Simulation summary

the reaction Ni(tmeda)Cl2* → NiCl2* + tmeda* on Al/Ni-terminated NiAl(110) precovered with 6.1 Cl per nm² (1.64 nm² cell, tmeda: tetramethylethylenediamine) was studied in harmonic transition-state theory on RPBE//rev-vdW-DF2 (remark: the barrier may be too high, as the path starts above the reactants' lowest state; the search may have missed a lower arrangement of the layer; the path may rise further; only an estimate, as no saddle converged; may be too fast, as any rise to the separated fragments isn't counted; may be bound too weakly, as this method favours another spin), where its log10 of the rate constant of the forward reaction in s⁻¹ at 200 °C equals -2.0, its log10 of the rate constant of the forward reaction in s⁻¹ at 300 °C equals 0.5 and its log10 of the rate constant of the forward reaction in s⁻¹ at 400 °C equals 2.3.
Within harmonic transition-state theory on RPBE//rev-vdW-DF2, chlorine-assisted abstraction CH3CH2OH* + Cl* → CH3CH2O* + HCl* on Ir(111) precovered with 7.8 Cl per nm² (1.03 nm² cell) (remark: the layer rearranges into a higher form than its reference, and a lower one may exist; the barrier may be too high, as the path starts above the reactants' lowest state; the search may have missed a lower arrangement of the layer) is found to have a log10 of the forward rate constant in site⁻¹ s⁻¹ at 200 °C and unit coverages of -0.5, a log10 of the forward rate constant in site⁻¹ s⁻¹ at 300 °C and unit coverages of 1.9, a log10 of the forward rate constant in site⁻¹ s⁻¹ at 400 °C and unit coverages of 3.5 and a log10 of the reverse reaction rate per site in s⁻¹ at unit coverages and 300 °C of 3.6.
Within harmonic transition-state theory on rev-vdW-DF2, Al(N(CH3)2)2(EtCp)* → Al(N(CH3)2)2* + EtCp* on Al/Ir-terminated IrAl(110) (remark: this method missed its lab check on barriers; an adsorbate's ring lies on the surface, and has nearly left its metal) is found to have a log10 of the rate constant of the forward reaction in s⁻¹ at 200 °C of 6.7, a log10 of the rate constant of the forward reaction in s⁻¹ at 300 °C of 8.0 and a log10 of the rate constant of the forward reaction in s⁻¹ at 400 °C of 8.9.
the reaction Ru(hfac)2(CO)2* → Ru(hfac)2(CO)* + CO* on Ru(0001) precovered with 13.2 Al per nm² (1.59 nm² cell, hfac: hexafluoroacetylacetonate) was studied in harmonic transition-state theory on optB88-vdW//rev-vdW-DF2 (remark: the same calculation in rev-vdW-DF2 missed its lab check on clean surfaces' barriers; the surface itself rearranges; an adsorbed state may be short-lived; the search may have missed a lower arrangement of the layer; may be too fast, as any rise to the separated fragments isn't counted), where its log10 of the rate constant of the forward reaction in s⁻¹ at 200 °C equals 9.7, its log10 of the rate constant of the forward reaction in s⁻¹ at 300 °C equals 10.2 and its log10 of the rate constant of the forward reaction in s⁻¹ at 400 °C equals 10.5.
Within harmonic transition-state theory on RPBE//rev-vdW-DF2, Pt(111): BHOC(CH3)(CHC(CH3)(O))* -> BOC(CH3)(CHC(CH3)(O))* + H* (remark: the saddle has no imaginary mode on a rigid slab) is found to have a log10 of the rate constant of the forward reaction in s⁻¹ at 200 °C of 12.3, a log10 of the rate constant of the forward reaction in s⁻¹ at 300 °C of 12.4, a log10 of the rate constant of the forward reaction in s⁻¹ at 400 °C of 12.4 and a log10 of the reverse reaction rate per site in s⁻¹ at unit coverages and 300 °C of 6.4.
Within harmonic transition-state theory on optB88-vdW//rev-vdW-DF2, the reaction Rh(EtCp)(chd)* → Rh(EtCp)* + chd* on Rh(211) precovered with 7.9 NH per nm² (1.78 nm² cell, chd: 1,3-cyclohexadiene) (remark: the same calculation in rev-vdW-DF2 missed its lab check on clean surfaces' barriers; may be too fast, as any rise to the separated fragments isn't counted) is found to have a log10 of the rate constant of the forward reaction in s⁻¹ at 200 °C of 2.5, a log10 of the rate constant of the forward reaction in s⁻¹ at 300 °C of 4.1 and a log10 of the rate constant of the forward reaction in s⁻¹ at 400 °C of 5.2.
the reaction CH3CH2OH* → CH3CHOH* + H* on Mo(110) precovered with 1.7 C6H6 per nm² (1.75 nm² cell) was studied in harmonic transition-state theory on RPBE//rev-vdW-DF2 (remark: the reactant is unbound in this method, so this means little), where its log10 of the rate constant of the forward reaction in s⁻¹ at 200 °C equals 4.6, its log10 of the rate constant of the forward reaction in s⁻¹ at 300 °C equals 6.0 and its log10 of the rate constant of the forward reaction in s⁻¹ at 400 °C equals 7.0.
the reaction TiCl4* → TiCl3* + Cl* on Al-terminated γ-TiAl(110) precovered with 8.8 H per nm² (1.37 nm² cell) was studied in harmonic transition-state theory on r2SCAN+rVV10//rev-vdW-DF2 (remark: the same calculation in rev-vdW-DF2 missed its lab check on clean surfaces' barriers; the energy of spin polarization is rev-vdW-DF2's; the slab's lower magnetic state isn't used; may be too fast, as any rise to the separated fragments isn't counted), where its log10 of the rate constant of the forward reaction in s⁻¹ at 200 °C equals 7.7, its log10 of the rate constant of the forward reaction in s⁻¹ at 300 °C equals 8.7, its log10 of the rate constant of the forward reaction in s⁻¹ at 400 °C equals 9.3 and its log10 of the reactive sticking coefficient at 300 °C, neglecting site blocking by the layer equals 0.0.
Within harmonic transition-state theory on r2SCAN+rVV10//rev-vdW-DF2, the reaction TiI4* → TiI3* + I* on Si-terminated C54-TiSi2(111) precovered with 3.7 N(CH3)2 per nm² (1.36 nm² cell) (remark: the same calculation in rev-vdW-DF2 missed its lab check on clean surfaces' barriers; the surface itself rearranges; the layer rearranges into a higher form than its reference, and a lower one may exist; may be too fast, as any rise to the separated fragments isn't counted) is found to have a log10 of the rate constant of the forward reaction in s⁻¹ at 200 °C of -4.7, a log10 of the rate constant of the forward reaction in s⁻¹ at 300 °C of -1.8, a log10 of the rate constant of the forward reaction in s⁻¹ at 400 °C of 0.2 and a log10 of the reactive sticking coefficient at 300 °C, neglecting site blocking by the layer of -11.2.
the splitting of surface-bound SiH2Br2 into surface-bound SiH2Br and one bromine adatom on the molybdenum/silicon-terminated (110) face of tetragonal MoSi2 was studied in harmonic transition-state theory on RPBE//rev-vdW-DF2 (remark: it probably has a faster way to split; the saddle is mainly another motion than the bond's breaking), where its log10 of the rate constant of the forward reaction in s⁻¹ at 200 °C equals 10.5, its log10 of the rate constant of the forward reaction in s⁻¹ at 300 °C equals 10.8, its log10 of the rate constant of the forward reaction in s⁻¹ at 400 °C equals 11.0, its log10 of the reverse reaction rate per site in s⁻¹ at unit coverages and 300 °C equals 8.0 and its log10 of the reactive uptake coefficient per gas-surface collision at T = 300 °C equals 0.0.
Within harmonic transition-state theory on r2SCAN+rVV10//rev-vdW-DF2, Hf(NH3)Br2* → Hf(NH2)Br2* + H* on Hf/N-terminated HfN(100) (remark: the same calculation in rev-vdW-DF2 missed its lab check on barriers; the barrier may be too low, as DFT didn't follow the whole path) is found to have a log10 of the rate constant of the forward reaction in s⁻¹ at 200 °C of 6.9, a log10 of the rate constant of the forward reaction in s⁻¹ at 300 °C of 7.8, a log10 of the rate constant of the forward reaction in s⁻¹ at 400 °C of 8.4 and a log10 of the reverse reaction rate per site in s⁻¹ at unit coverages and 300 °C of -4.5.
Within harmonic transition-state theory on optB88-vdW//rev-vdW-DF2, the reaction Al(CH3CH(CH2)CH3)(Me-amd)* → Al(CH3CH(CH2)CH3)* + Me-amd* on Al/Cu-terminated η2-CuAl(001) (axes b < c < a) (Me-amd: N,N'-dimethylacetamidinate) (remark: the same calculation in rev-vdW-DF2 missed its lab check on barriers; a much lower path may exist) is found to have a log10 of the rate constant of the forward reaction in s⁻¹ at 200 °C of 2.0, a log10 of the rate constant of the forward reaction in s⁻¹ at 300 °C of 4.1, a log10 of the rate constant of the forward reaction in s⁻¹ at 400 °C of 5.6 and a log10 of the reverse reaction rate per site in s⁻¹ at unit coverages and 300 °C of 6.8.
Within harmonic transition-state theory on r2SCAN+rVV10//rev-vdW-DF2, the reaction OH* → H* + O* on Si-terminated HfSi(210) (axes b < c < a) (remark: the same calculation in rev-vdW-DF2 missed its lab check on barriers) is found to have a log10 of the rate constant of the forward reaction in s⁻¹ at 200 °C of 0.7, a log10 of the rate constant of the forward reaction in s⁻¹ at 300 °C of 2.7, a log10 of the rate constant of the forward reaction in s⁻¹ at 400 °C of 4.1 and a log10 of the reverse reaction rate per site in s⁻¹ at unit coverages and 300 °C of -3.6.
CH3OH* → CH2OH* + H* on the Sc/Si-terminated ScSi(010) surface (lattice constants c < a < b) was studied in harmonic transition-state theory on RPBE//rev-vdW-DF2, where its log10 of the rate constant of the forward reaction in s⁻¹ at 200 °C equals -0.9, its log10 of the rate constant of the forward reaction in s⁻¹ at 300 °C equals 1.3, its log10 of the rate constant of the forward reaction in s⁻¹ at 400 °C equals 2.8, its log10 of the reverse reaction rate per site in s⁻¹ at unit coverages and 300 °C equals 1.2 and its log10 of the reactive uptake coefficient per gas-surface collision at T = 300 °C equals -10.8.
the dissociation of adsorbed RhCl3 into adsorbed RhCl2 and Cl on CH3-precovered Al/Rh-terminated RhAl(110) (7.9 CH3/nm²) (1.01 nm² cell) was studied in harmonic transition-state theory on r2SCAN+rVV10//rev-vdW-DF2 (remark: the same calculation in rev-vdW-DF2 missed its lab check on clean surfaces' barriers; an adsorbed state may be short-lived; may be too fast, as any rise to the separated fragments isn't counted), where its log10 of the rate constant of the forward reaction in s⁻¹ at 200 °C equals 6.0, its log10 of the rate constant of the forward reaction in s⁻¹ at 300 °C equals 7.2 and its log10 of the rate constant of the forward reaction in s⁻¹ at 400 °C equals 8.0.
Within harmonic transition-state theory on r2SCAN+rVV10//rev-vdW-DF2, the reaction RhF6* → RhF5* + F* on Si-terminated MnP-type RhSi(011) (axes b < a < c) precovered with 3.8 N(CH3)2 per nm² (1.58 nm² cell) (remark: the same calculation in rev-vdW-DF2 missed its lab check on clean surfaces' barriers; the layer rearranges into a higher form than its reference, and a lower one may exist; may be too fast, as any rise to the separated fragments isn't counted) is found to have a log10 of the rate constant of the forward reaction in s⁻¹ at 200 °C of 9.6, a log10 of the rate constant of the forward reaction in s⁻¹ at 300 °C of 10.1 and a log10 of the rate constant of the forward reaction in s⁻¹ at 400 °C of 10.5.